Simulation summary

When a neutral As-site vacancy in GaAsS3Se (P1) (cell size N_atoms = 36) is calculated with WC, the net spin magnetisation per cell is 1 μB and the maximum spin magnetic moment on a single atom is 0.311 μB.

When a neutral native S interstitial in Zn5HgS6 (P3m1) (cell size N_atoms = 48) is calculated with N12, the calculated maximum bandgap in the neighbourhood of the Fermi energy is 1.587 eV and the calculated highest occupied to lowest unoccupied eigenvalue gap is 1.587 eV.

We ran r²SCAN on a neutral Zn-site vacancy (site 1 of 4) in Ga4Zn7Ag (P-3m1) (cell size N_atoms = 48) and found that its mean radial displacement of the defect's first coordination shell (positive outward) is -0.068 Å and its largest host-atom relaxation distance is 0.180 Å.

When a slab model of the (001) surface of In2CuLa (thickness t ≈ 11 Å (ordered-cell indices), Cd substitution at the outermost In sites) is calculated with HSE06, the work function is 3.84 eV.

When Sn2Cd2AgCu3Se8 (C2) is calculated with HSE06, the calculated E_gap is 0.61 eV.

We ran MACE-MPA-0 (machine-learned potential) on Al3Ir6Nb2Si (I4mm) and found that its E_form is -0.78 eV atom⁻¹.

We ran MACE-MPA-0 (machine-learned potential) on CoNiCu5 (C2/c) and found that its E_form is 0.09 eV atom⁻¹.

We ran r²SCAN+SOC on Nb4Ta4AsP7 (Cm) and found that its average DOS within approximately ±0.4 eV of the Fermi level is 0.185 states/eV per atom.

We ran SevenNet-0 (machine-learned potential) on the MnMg3O4 (100) surface (I4/mmm) (10.6 Å thick layer) (remark: not the ground state) and found that its γ_surf is 0.70 J m-2.

When the HfSi2 (11-20) surface (P6222) (10.6 Å thick layer) is calculated with LDA (remark: doubtful: it includes the strain energy of another functional's geometry), the γ_surf is 2.10 J m-2.

When MgHgS2 (Cm) is calculated with HISS, the calculated minimum direct energy gap is 2.869 eV and the harmonic average of the effective mass of holes over crystal directions is 0.977 m_0.

We ran r²SCAN on Ga4Pt23CuMg4 (I4/mmm) and found that its average DOS within approximately ±0.4 eV of the Fermi level is 0.631 states/eV per atom.

We ran PBEsol on Ni2PtPdGe2 (P4mm) and found that its average DOS within approximately ±0.4 eV of the Fermi level is 0.244 states/eV per atom.

We ran r²SCAN on the Zr2Ge (101) surface (I4/mcm) (4.2 Å thick layer) and found that its work function is 3.58 eV.

When SnGaIr4U4 (P4/m) is calculated with PBEsol, the average DOS within approximately ±0.4 eV of the Fermi level is 2.184 states/eV per atom, the spin polarization near the Fermi level is 33.14 %, the maximum spin magnetic moment on a single atom is 0.608 μB and the mixing enthalpy with respect to P4/mbm U2Ir2Sn and P4/mbm U2Ir2Ga is -1.098 meV/atom.

We ran r²SCAN+D3(BJ)-ATM+SOC on the (11-20) surface of SrPdP (P-6m2) (6.1 Å film) and found that its γ_surf is 1.29 J m-2.

We ran MACE-MPA-0 (machine-learned potential) on Ni3Ta2 (P4/nmm) and found that its cell volume per atom is 13.8 A^3/atom.

When Re substituting for Si in 3C-SiC (F-43m) (1 in 27) is calculated with r²SCAN, the a-axis lattice constant is 4.372 Å, the average nearest-neighbor distance at the 4-coordinate dopant site is 1.994 Å and the ΔV/V (per-atom volumes) is 1.095 %.

We ran PBEsol+SOC on RuCaBa2O6 (Fm-3m) (remark: not the ground state) and found that its average DOS within approximately ±0.4 eV of the Fermi level is 0.414 states/eV per atom, its maximum spin magnetic moment on a single atom is 1.156 μB and its maximum absolute site-resolved orbital moment m_orb is 0.065 μB.

We ran r²SCAN on the (101) surface of La4Sc (I4/mmm) (3.6 Å film) and found that its calculated E_gap is 0.00 eV.

We ran HSE06 on a neutral Te-site vacancy (next to 4 Cd) in ZnCd4Te5 (I-4) (cell size N_atoms = 30) and found that its calculated maximum bandgap in the neighbourhood of the Fermi energy is 1.896 eV and its calculated highest occupied to lowest unoccupied eigenvalue gap is 1.896 eV. In experiments on Cd0.8Zn0.2Te (alloy, F-43m), the optical gap is 1.57 eV (300 K, transmission cut-on energy, optical transmission).

When a neutral Au antisite on the Cu site in Cu2Au10Ca (P-1) (26-atom host supercell, chemical potentials taken from the elemental phases) is calculated with r²SCAN+SOC (remark: doubtful: it includes the strain energy of another functional's geometry), the defect formation enthalpy ΔHf is 0.19 eV.

We ran optB88-vdW on a slab model of the (100) surface of Pt5Rh (≈10 Å thick, Pt → Pd substitution at the outermost Pt sites) and found that its work function is 5.18 eV.

When the Al5Pd2Zr (100) surface (I4/mmm) (8.2 Å thick layer) is calculated with BEEF-vdW, the average DOS within approximately ±0.2 eV of the Fermi level is 0.441 states/eV per atom.